DFT results

Task: estimate the AM05 result for Al substituting for Ge in monoclinic Sc₂GeTe₄ [C2/m, monoclinic] (1 in 5) (remark: doubtful: it includes the strain energy of another functional's geometry).
Answer: substitution energy -0.16 eV

Q: What does PBEsol give for orthorhombic MgGePAs [I2₁2₁2₁, orthorhombic] (remark: doubtful)?
A: The mean electron effective mass is 0.15 electron masses.